r²SCAN gives EuBe2P2 (P-3m1) a Js of 0.98 T and a spin polarization P at the Fermi energy of 100 %. r²SCAN gives Mn(O2)2 (P2/m) a Js of 0.67 T and a spin polarization P at the Fermi energy of 100 %. r²SCAN predicts that CrFe6Ge (P4/mmm) has a Js of 1.47 T and a spin polarization P at the Fermi energy of -58 %. r2SCAN+rVV10 predicts that FrCr5Te8 (C2/m) has a Js of 0.45 T and a spin polarization P at the Fermi energy of 96 %. r²SCAN gives La2CuIn (P4/mmm) a Js of 0.054 T and a spin polarization P at the Fermi energy of 15 %. r²SCAN predicts that PuRuAsH2 (Cmcm) has a Js of 0.98 T and a spin polarization P at the Fermi energy of 67 %. r²SCAN gives Rb2LiCaF6 (P4/mmm) a Js of 0.074 T and a spin polarization P at the Fermi energy of -100 %. r2SCAN+rVV10 gives Rb4CrS4 (P42/nmc) a Js of 0.082 T. r2SCAN+rVV10 gives Ba8PtN2 (C2/c) a Js of 0.014 T and a spin polarization P at the Fermi energy of -20 %. r²SCAN gives SrTcF6 (R-3) a Js of 0.34 T. r2SCAN+U gives Tl2VF6 (Immm) a Js of 0.075 T. r2SCAN+U gives Ni3CoF8 (C222) a Js of 0.39 T.